{"compound": "Si: silicon with 3 O and 1 Si added, structure 1c6585", "method": "PBEsol", "energy from the start [eV]": -0.10}